Computed values

Nb5Al2Sb (space group #140) by DFT-r2SCAN => reflectance (450 nm) 51 %, reflectance (550 nm) 51 %, reflectance (633 nm) 52 %, reflectance (650 nm) 52 %
Na2NbF6 (space group #136) by DFT-r2SCAN => electron density of states mass 33 m_e, effective density of conduction states at 300 K 4.7e+21 per cm³, distance to the next conduction band of its spin 0.00 eV, distance to the conduction bottom of the other spin 0.51 eV, hole density of states mass 31 m_e, effective density of valence states at 300 K 4.4e+21 per cm³
MnNbO4 (space group #6) by r2SCAN+U => field gradient Vzz (Mn) -2.41 ×10²¹ V/m², field gradient's asymmetry (Mn) 0.17, quadrupole coupling size (Mn) 19.2 MHz, highest NQR line (Mn) 5.73 MHz
KAgFe2Br8 (space group #147) by r2SCAN+U+rVV10 => energy above hull 21 meV/atom, density 4.06 g/cm³
Nb4SnB2As (space group #187) by DFT-r2SCAN => states at the Fermi level per eV per atom of its element (Nb 4d) 0.59, states at the Fermi level per eV per atom of its element (Sn 5s) 0.027, states at the Fermi level per eV per atom of its element (Sn 5p) 0.23, states at the Fermi level per eV per atom of its element (B 2p) 0.063, states at the Fermi level per eV per atom of its element (As 4s) 0.010, states at the Fermi level per eV per atom of its element (As 4p) 0.071
Sr3Ga10TiO20 (space group #12) by DFT-r2SCAN => mean Bader charge (Sr) 1.68 e, mean Bader charge (Ga) 1.95 e, mean Bader charge (Ti) 2.37 e, mean Bader charge (O) -1.35 e
Cs2HgCl4 (space group Pnma) by DFT-HSE06 => calculated band gap 4.2 eV
Rb2CeI4Cl2 (space group #12) by r2SCAN+rVV10 => nearest neighbours (Ce–Cl) 2.59 Å, nearest neighbours (Ce–I) 3.02 Å, nearest neighbours (Rb–Cl) 3.33 Å